Computed values

r²SCAN run on ScFeSi [I4/mmm] finished: interband ε2 (3 eV) = 12, interband ε2 (5 eV) = 7.8
r²SCAN+rVV10 run on TlAgZrCl6 [P-31c] finished: formation energy = -1.62 eV per atom
r²SCAN + spin-orbit coupling run on monoclinic ZrAu2Te3 [No. 12] finished: valence spin splitting = 0.00 meV, valence spin splitting coefficient α = 0.00 eV Å, conduction spin splitting = 0.00 meV, conduction spin splitting coefficient α = 0.00 eV Å
r²SCAN+rVV10 run on Tl2Pu2TeSe6 [C2/m] finished: magnetisation = 0.34 T
r²SCAN run on tetragonal Ag2RuSc2 [No. 139] finished: mean interband ε2 from 800 to 2500 nm = 33
r²SCAN+U+rVV10 run on triclinic MnAs2F12 [No. 2] finished: mean Bader basin volume (Mn) = 10.0 Å³, mean Bader basin volume (As) = 5.1 Å³, mean Bader basin volume (F) = 13.6 Å³
r²SCAN+rVV10 run on monoclinic TcH2Br6 [No. 15] finished: hole mass (along [10−1]) = 12 m_e, hole mass (along b) = 23 m_e, hole mass (at 25° from the normal to the ab plane) = 31 m_e
r²SCAN run on tetragonal Al2CuNi [No. 123] finished: nearest neighbours (Ni–Al) = 2.48 Å, nearest neighbours (Cu–Al) = 2.56 Å
r²SCAN+rVV10 run on Cs3InP2 [P-1] finished: energy above hull = 0.0 meV/atom, cohesive energy = 2.56 eV/atom, density = 4.25 g/cm³
r²SCAN run on orthorhombic OsPtRbO6 [No. 74] finished: plasma frequency = 2.15 eV, rms Fermi velocity = 2.57 ×10⁵ m/s, resistivity times mean free path = 29.5 ×10⁻¹⁶ Ω m², lowest plasma frequency = 1.50 eV, highest plasma frequency = 2.72 eV, resistivity times mean free path along best axis = 17.7 ×10⁻¹⁶ Ω m²
r²SCAN run on tetragonal Be2Na4K2O5 [No. 136] finished: mean Bader basin volume (K) = 19.2 Å³, mean Bader basin volume (Na) = 8.6 Å³, mean Bader basin volume (Be) = 1.7 Å³, mean Bader basin volume (O) = 19.6 Å³
r²SCAN run on PdTeSe [Pmn21] finished: states at Fermi level with spin-orbit coupling = 0.45 per eV per atom
r²SCAN+rVV10 shifted to the HSE06 gap run on tetragonal NpCs2O2Cl4 [No. 139] finished: onset of direct absorption at 1 per μm = 4.76 eV, calculated onset above band gap = 1.21 eV, onset of direct absorption at 10 per μm = 4.81 eV, direct absorption at 589 nm = 0.00 per μm, efficiency of an ideal solar cell 0.5 μm thick by direct absorption = 0.0 %
r²SCAN run on monoclinic Ce3As2N2 [No. 12] finished: electrons per atom (filled shells, As 4p) = 3.6, band centre from the valence band top (filled shells, As 4p) = -1.56 eV, electrons per atom (filled shells, N 2p) = 3.7, band centre from the valence band top (filled shells, N 2p) = -2.67 eV
r²SCAN run on orthorhombic Pt2Mo [No. 63] finished: absorption of a small sphere in water (400 to 700 nm) = 7.9 μm²/μm³, absorption of a small sphere in water (700 to 1350 nm) = 3.3 μm²/μm³
r²SCAN run on orthorhombic Al3Ga4Mg [No. 51] finished: states at the Fermi level per eV per atom of its element (Ga 4s) = 0.12, states at the Fermi level per eV per atom of its element (Ga 4p) = 0.26, states at the Fermi level per eV per atom of its element (Al 3p) = 0.22